DFT results

Hf3Pb (Pm-3m)
functional: HSE06
mean atomic volume: 22.3 Å^3/atom

MgHgZn2Se4 (Cm)
functional: r2SCANh+SOC
mean atomic volume: 25.0 Å^3/atom

Ag2TlAlS4 (I-4)
functional: OFR2
mean atomic volume: 22.9 Å^3/atom

Sc4FeBi (C2/c)
functional: PBEsol
mean atomic volume: 22.0 Å^3/atom

Hf3N (P6322)
functional: rMS-RPBEl
mean atomic volume: 17.3 Å^3/atom

Co2Pt (I41/amd)
functional: MEAM (force field)
mean atomic volume: 12.9 Å^3/atom

BaLaTi2O6 (P4/mmm)
functional: SevenNet-0 (machine-learned potential)
mean atomic volume: 12.8 Å^3/atom

MgYPd5As2 (P4/mmm)
functional: MACE-MPA-0 (machine-learned potential)
mean atomic volume: 17.2 Å^3/atom

TaSeS (Cm)
functional: rVV10
mean atomic volume: 21.6 Å^3/atom

AgCuGa2Se4 (Amm2)
functional: B1WC
mean atomic volume: 22.7 Å^3/atom

YAgTeS (Cmm2)
functional: LDA
mean atomic volume: 23.5 Å^3/atom

Co4Ni3Pt3 (Cmmm)
functional: PET-OMat-S (machine-learned potential)
mean atomic volume: 12.4 Å^3/atom

YScAg4 (P4/mmm)
functional: PET-OMAD-S (machine-learned potential)
mean atomic volume: 19.2 Å^3/atom

Sr2SiF8 (C2/m)
functional: PBEsol
mean atomic volume: 14.1 Å^3/atom

SrPbGe (Pnma)
functional: r2SCAN
mean atomic volume: 29.6 Å^3/atom

Ca6Ir6Al2Ga (Immm)
functional: PET-OMat-S (machine-learned potential)
mean atomic volume: 20.8 Å^3/atom

IrRh4Cu2 (Imm2)
functional: PET-OMAD-S (machine-learned potential)
mean atomic volume: 13.0 Å^3/atom

Cd2Zn4SSe5 (Cm)
functional: PBEsol
mean atomic volume: 23.7 Å^3/atom

MnCr2Co6Ge3 (C2/m)
functional: PBEsol
mean atomic volume: 11.5 Å^3/atom

TaRhAl2 (P4/mmm)
functional: PET-MAD-S 1.6 (machine-learned potential)
mean atomic volume: 14.9 Å^3/atom

IrAsTe (P213)
functional: r2SCAN
mean atomic volume: 19.9 Å^3/atom

Ca2Pd6As3 (P-62m)
functional: SevenNet-0 (machine-learned potential)
mean atomic volume: 19.1 Å^3/atom

Ti2Mn2Co2SnGe (P-4m2)
functional: SOGGA
mean atomic volume: 12.6 Å^3/atom

Sc2PtNiZn4 (Amm2)
functional: r2SCAN
mean atomic volume: 16.1 Å^3/atom